formula	system	method	remark	result
polar orthorhombic (Pca21) ZrO2 with Y on 6.25% of the cation sites and W on 3.12% of the cation sites	stress-free, one quasi-random Zr29Y2WO64 cell, single domain, axis 1 the long one and 3 along the polarization as counted from fluorite	DFT (PBEsol)	not checked against measurements	piezoelectric constant e33 -1.62 C/m²; piezoelectric constant e31 -1.75 C/m²; piezoelectric constant e32 -1.81 C/m²; piezoelectric constant e15 -0.26 C/m²; piezoelectric constant e24 0.78 C/m²
polar orthorhombic (Pca21) HfO2 with Tb on 6.25% of the cation sites and compensating vacancies on 1.56% of the O sites	stress-free, one quasi-random Hf30Tb2O63 cell, single domain, axis 1 the long one and 3 along the polarization as counted from fluorite	DFT-LDA	not checked against measurements	piezoelectric constant e33 -1.45 C/m²; piezoelectric constant e31 -1.06 C/m²; piezoelectric constant e32 -1.34 C/m²; piezoelectric constant e15 -0.11 C/m²; piezoelectric constant e24 0.68 C/m²
polar orthorhombic (Pca21) Hf0.75Zr0.25O2 with Sc on 12.5% of the cation sites and compensating vacancies on 3.12% of the O sites	stress-free, one quasi-random Hf21Zr7Sc4O62 cell, single domain, axis 1 the long one and 3 along the polarization as counted from fluorite	HSE06 hybrid DFT	not checked against measurements; functionals disagree widely	piezoelectric constant e33 -0.55 C/m²
polar orthorhombic (Pca21) ZrO2 with Zn on 6.25% of the cation sites and W on 6.25% of the cation sites	stress-free, one quasi-random Zr28Zn2W2O64 cell, single domain, axis 1 the long one and 3 along the polarization as counted from fluorite	DFT-LDA	not checked against measurements	piezoelectric constant e33 -1.81 C/m²; piezoelectric constant e31 -1.67 C/m²; piezoelectric constant e32 -1.78 C/m²; piezoelectric constant e15 -0.20 C/m²; piezoelectric constant e24 0.79 C/m²
wurtzite ZnO with S on 8.33% of the anion sites	stress-free, Zn48O44S4 cell, single domain	DFT (PBEsol)	not checked against measurements	piezoelectric constant e33 1.19 C/m²; piezoelectric constant e31 -0.59 C/m²; piezoelectric constant e15 -0.46 C/m²; piezoelectric constant e31,f of a clamped film -1.17 C/m²
Y,Cl-codoped polar orthorhombic Hf0.5Zr0.5O2 (Pca2₁) with Y on 6.25% of cation sites and Cl on 3.12% of anion sites	stress-free, one quasi-random Hf15Zr15Y2O62Cl2 cell, single domain, axis 1 the long one and 3 along the polarization as counted from fluorite	DFT-LDA	not checked against measurements	piezoelectric constant e33 -1.71 C/m²; piezoelectric constant e31 -1.23 C/m²; piezoelectric constant e32 -1.59 C/m²; piezoelectric constant e15 -0.16 C/m²; piezoelectric constant e24 0.63 C/m²
polar orthorhombic HfO2 (space group Pca2_1) with 3.12% of the cations replaced by Ba and 6.25% by Ta	stress-free, one quasi-random Hf29Ta2BaO64 cell, single domain, axis 1 the long one and 3 along the polarization as counted from fluorite	DFT (PBEsol)	not checked against measurements	piezoelectric constant e33 -1.42 C/m²; piezoelectric constant e31 -1.80 C/m²; piezoelectric constant e32 -1.45 C/m²; piezoelectric constant e15 -0.21 C/m²; piezoelectric constant e24 0.76 C/m²
polar orthorhombic (Pca21) ZrO2 with Ba on 3.12% of the cation sites and W on 3.12% of the cation sites	stress-free, one quasi-random Zr30BaWO64 cell, single domain, axis 1 the long one and 3 along the polarization as counted from fluorite	r2SCAN meta-GGA	not checked against measurements	piezoelectric constant e33 -2.28 C/m²; piezoelectric constant e31 -3.73 C/m²; piezoelectric constant e32 -2.30 C/m²; piezoelectric constant e15 -0.48 C/m²; piezoelectric constant e24 0.78 C/m²
wurtzite-type GaN with calcium substituted on 16.7% and zirconium on 16.7% of the cation sites	(0001) film at 0% biaxial strain, one quasi-random Ga32Ca8Zr8N48 cell, single domain	DFT-LDA	not checked against measurements	piezoelectric constant e33 1.63 C/m²; piezoelectric constant e31 -0.64 C/m²; piezoelectric constant e15 -0.33 C/m²; piezoelectric constant e31,f of a clamped film -1.54 C/m²
Sc,H-codoped polar orthorhombic Hf0.5Zr0.5O2 (Pca2₁) with Sc on 6.25% of cation sites and H on 3.12% of anion sites	stress-free, one quasi-random Hf15Zr15Sc2O62H2 cell, single domain, axis 1 the long one and 3 along the polarization as counted from fluorite	r2SCAN meta-GGA	not checked against measurements	piezoelectric constant e33 -1.20 C/m²; piezoelectric constant e31 -1.71 C/m²; piezoelectric constant e32 -1.57 C/m²; piezoelectric constant e15 -0.28 C/m²; piezoelectric constant e24 0.59 C/m²
wurtzite GaN with Mg on 16.7% of the cation sites and Sn on 16.7% of the cation sites	stress-free, one quasi-random Ga32Mg8Sn8N48 cell, single domain	r2SCAN+rVV10	not checked against measurements	piezoelectric constant e33 1.09 C/m²; piezoelectric constant e31 -0.51 C/m²; piezoelectric constant e15 -0.35 C/m²; piezoelectric constant e31,f of a clamped film -0.84 C/m²
polar orthorhombic HfO2 (space group Pca2_1) with 3.12% of the cations replaced by Sr and 6.25% by Ta	stress-free, one quasi-random Hf29Ta2SrO64 cell, single domain, axis 1 the long one and 3 along the polarization as counted from fluorite	DFT (PBEsol)	not checked against measurements	piezoelectric constant e33 -1.33 C/m²; piezoelectric constant e31 -1.66 C/m²; piezoelectric constant e32 -1.40 C/m²; piezoelectric constant e15 -0.21 C/m²; piezoelectric constant e24 0.73 C/m²
wurtzite Al0.67Sc0.33N carrying Hf on the cation sublattice at 8.33% site occupancy and C on the anion sublattice at 8.33% site occupancy	stress-free, one quasi-random Al28Sc16Hf4C4N44 cell, single domain	HSE06 hybrid DFT	not checked against measurements	piezoelectric constant e33 3.07 C/m²; piezoelectric constant e31 -0.77 C/m²; piezoelectric constant e15 -0.17 C/m²; piezoelectric constant e31,f of a clamped film -3.05 C/m²
V,N-codoped polar orthorhombic ZrO2 (Pca2₁) with V on 3.12% of cation sites and N on 1.56% of anion sites	stress-free, one quasi-random Zr31VO63N cell, single domain, axis 1 the long one and 3 along the polarization as counted from fluorite	HSE06 hybrid DFT	not checked against measurements; functionals disagree widely	piezoelectric constant e33 -1.43 C/m²
polar orthorhombic Hf0.5Zr0.5O2 (space group Pca2_1) with 9.38% of the cations replaced by Y and 9.38% by V	stress-free, one quasi-random Hf13Zr13Y3V3O64 cell, single domain, axis 1 the long one and 3 along the polarization as counted from fluorite	DFT (PBEsol)	not checked against measurements; the polar phase is strongly distorted; functionals disagree widely	piezoelectric constant e33 -2.02 C/m²
polar orthorhombic HfO2 (space group Pca2_1) with 12.5% of the cations replaced by Y and 6.25% by W	stress-free, one quasi-random Hf26Y4W2O64 cell, single domain, axis 1 the long one and 3 along the polarization as counted from fluorite	DFT (PBEsol)	not checked against measurements	piezoelectric constant e33 -1.56 C/m²; piezoelectric constant e31 -2.00 C/m²; piezoelectric constant e32 -1.55 C/m²; piezoelectric constant e15 -0.29 C/m²; piezoelectric constant e24 0.62 C/m²
wurtzite GaN with 4.17% of the anions replaced by As	stress-free, Ga48N46As2 cell, single domain	r2SCAN meta-GGA	not checked against measurements	piezoelectric constant e33 0.73 C/m²; piezoelectric constant e31 -0.36 C/m²; piezoelectric constant e15 -0.25 C/m²; piezoelectric constant e31,f of a clamped film -0.53 C/m²
polar orthorhombic HfO2 (space group Pca2_1) with 6.25% of the cations replaced by Sr and 6.25% by Mo	stress-free, one quasi-random Hf28Sr2Mo2O64 cell, single domain, axis 1 the long one and 3 along the polarization as counted from fluorite	r2SCAN meta-GGA	not checked against measurements	piezoelectric constant e33 -1.90 C/m²; piezoelectric constant e31 -3.28 C/m²; piezoelectric constant e32 -2.04 C/m²; piezoelectric constant e15 -0.42 C/m²; piezoelectric constant e24 0.65 C/m²
wurtzite-type Al0.67Sc0.33N with magnesium substituted on 2.08% and silicon on 2.08% of the cation sites	stress-free, one quasi-random Al30Sc16SiMgN48 cell, single domain	DFT-LDA	not checked against measurements	piezoelectric constant e33 2.84 C/m²; piezoelectric constant e31 -0.80 C/m²; piezoelectric constant e15 -0.26 C/m²; piezoelectric constant e31,f of a clamped film -2.94 C/m²
HfO2 (orthorhombic, Pca21, polar) with 3.12% of the anions replaced by Se	stress-free, Hf32O62Se2 cell, single domain, axis 1 the long one and 3 along the polarization as counted from fluorite	DFT-LDA	not checked against measurements	piezoelectric constant e33 -1.79 C/m²; piezoelectric constant e31 -0.91 C/m²; piezoelectric constant e32 -1.85 C/m²; piezoelectric constant e15 -0.15 C/m²; piezoelectric constant e24 0.64 C/m²
polar orthorhombic Hf0.5Zr0.5O2 (space group Pca2_1) with 3.12% of the cations replaced by Ba and 3.12% by W	stress-free, one quasi-random Hf15Zr15BaWO64 cell, single domain, axis 1 the long one and 3 along the polarization as counted from fluorite	HSE06 hybrid DFT	not checked against measurements	piezoelectric constant e33 -2.05 C/m²; piezoelectric constant e31 -3.79 C/m²; piezoelectric constant e32 -2.05 C/m²; piezoelectric constant e15 -0.55 C/m²; piezoelectric constant e24 0.54 C/m²
polar orthorhombic ZrO2 (space group Pca2_1) with 6.25% of the cations replaced by Sr and 12.5% by Nb	stress-free, one quasi-random Zr26Nb4Sr2O64 cell, single domain, axis 1 the long one and 3 along the polarization as counted from fluorite	r2SCAN meta-GGA	not checked against measurements	piezoelectric constant e33 -1.48 C/m²; piezoelectric constant e31 -2.98 C/m²; piezoelectric constant e32 -2.59 C/m²; piezoelectric constant e15 -0.26 C/m²; piezoelectric constant e24 1.05 C/m²
wurtzite Zn0.67Mg0.33O with La on 4.17% of the cation sites and compensating vacancies on 2.08% of the cation sites	stress-free, one quasi-random Zn29Mg16La2O48 cell, single domain	DFT (PBEsol)	not checked against measurements	piezoelectric constant e33 1.56 C/m²; piezoelectric constant e31 -0.46 C/m²; piezoelectric constant e15 -0.41 C/m²; piezoelectric constant e31,f of a clamped film -1.32 C/m²
polar orthorhombic (Pca21) HfO2 with Sr on 3.12% of the cation sites and Nb on 6.25% of the cation sites	stress-free, one quasi-random Hf29Nb2SrO64 cell, single domain, axis 1 the long one and 3 along the polarization as counted from fluorite	HSE06 hybrid DFT	not checked against measurements	piezoelectric constant e33 -1.32 C/m²; piezoelectric constant e31 -2.20 C/m²; piezoelectric constant e32 -1.52 C/m²; piezoelectric constant e15 -0.31 C/m²; piezoelectric constant e24 0.63 C/m²
wurtzite ZnS with Cd on 33.3% of the cation sites	stress-free, one quasi-random Zn32Cd16S48 cell, single domain	r2SCAN meta-GGA	not checked against measurements	piezoelectric constant e33 0.28 C/m²; piezoelectric constant e31 -0.19 C/m²; piezoelectric constant e15 -0.15 C/m²; piezoelectric constant e31,f of a clamped film -0.29 C/m²